Computed values

LAK on r2SCAN geometries gives an O atom (bonded to 2 In and 2 Zn; 2.79 Å from the defect) at an O vacancy holding one H (charge +1; as H on metal; the missing O was bonded to 1 In, 1 Ga and 2 Zn; nearest metals Zn at 1.8 Å, Zn at 2.1 Å, In at 2.5 Å, Ga at 2.9 Å and Zn at 3.4 Å) in amorphous InGaZnO_x (In/Ga/Zn molar ratio 4/2/3) (remark: such values missed their lab check; a learned potential made the glass) a C_Q(¹⁷O) of 2.99 MHz.

LAK on r2SCAN geometries predicts that an O atom (bonded to 1 Ga and 2 Zn; 3.63 Å from the defect) at an O vacancy holding two H (charge +2; as one H on metal and a hydroxyl; the missing O was bonded to 3 In and 1 Zn; nearest metals In at 2.1 Å, In at 2.1 Å, In at 2.6 Å, Zn at 2.7 Å and Ga at 3.2 Å) in amorphous InGaZnO4 (cooled at 3 K/ps) (remark: such values missed their lab check; a learned potential made the glass) has a C_Q(¹⁷O) of 4.64 MHz.

HSE06 on r2SCAN geometries predicts that an O atom (bonded to 3 In and 1 Zn; 3.41 Å from the defect) at interstitial H (charge +1; as a hydroxyl; nearest metals Zn at 2.3 Å, Zn at 2.5 Å, In at 2.6 Å, Zn at 2.9 Å and In at 2.9 Å) in amorphous In-Zn oxide (In:Zn = 1:1) (remark: such values missed their lab check; a learned potential made the glass) has a C_Q(¹⁷O) of -2.06 MHz.

LAK on r2SCAN geometries gives an O atom (bonded to 1 In, 1 Ga and 1 Zn; 2.69 Å from the defect) at an O vacancy (charge 0; the missing O was bonded to 1 In and 2 Ga; nearest metals In at 1.5 Å, Ga at 1.7 Å, Ga at 2.8 Å, Zn at 3.2 Å and Zn at 3.3 Å) in amorphous InGaZnO_x (In/Ga/Zn molar ratio 2/1/1) (remark: such values missed their lab check; a learned potential made the glass) a C_Q(¹⁷O) of -2.66 MHz.

LAK on r2SCAN geometries predicts that an O atom (bonded to 2 In and 1 Ga; 3.09 Å from the defect) at an O vacancy holding one H (charge -1; as H on metal; the missing O was bonded to 2 In and 1 Ga; nearest metals Ga at 1.7 Å, In at 2.3 Å, In at 2.4 Å, Ga at 3.1 Å and In at 3.2 Å) in amorphous ternary oxide containing indium and gallium in a mole ratio of 1 to 1 (remark: such values missed their lab check; a learned potential made the glass; metals trap two of the electrons, and in HSE06 such forms are almost never as stable as charge +1) has a C_Q(¹⁷O) of 4.56 MHz.

HSE06 on r2SCAN geometries gives an O atom (neighbours Zn at 1.94 Å (which has 3 O), Zn at 2.00 Å (4 O), Zn at 2.00 Å (4 O), Zn at 2.09 Å (4 O); 2.35 Å from the defect) at an O vacancy (charge +2; the missing O was bonded to 4 Zn; nearest metals Zn at 2.0 Å, Zn at 2.4 Å, Zn at 2.4 Å, Zn at 2.5 Å and Zn at 3.2 Å) in amorphous In-Zn oxide (In:Zn = 1:5) (remark: such values missed their lab check; a learned potential made the glass; includes a lasting rearrangement of the glass) a C_Q(¹⁷O) of 2.56 MHz and an asymmetry parameter η of the electric field gradient tensor of 0.68.

r2SCAN meta-GGA predicts that an O atom (bonded to 3 In; 3.28 Å from the defect) at an O vacancy (charge 0; the missing O was bonded to 3 In; nearest metals In at 1.8 Å, In at 1.8 Å, In at 2.5 Å, In at 3.4 Å and In at 3.7 Å) in amorphous In2O3 (remark: such values missed their lab check; a learned potential made the glass) has a C_Q(¹⁷O) of 4.26 MHz and an asymmetry parameter η of the electric field gradient tensor of 0.63.

LAK on r2SCAN geometries predicts that an O atom (bonded to 1 In, 2 Ga and 1 Zn; 3.22 Å from the defect) at an O vacancy (charge 0; the missing O was bonded to 1 In, 1 Ga and 2 Zn; nearest metals Zn at 1.5 Å, Ga at 1.7 Å, In at 1.9 Å, Zn at 2.6 Å and Zn at 3.6 Å) in amorphous In-Ga-Zn oxide (In:Ga:Zn = 2:1:2) (remark: such values missed their lab check; a learned potential made the glass) has a C_Q(¹⁷O) of -2.97 MHz.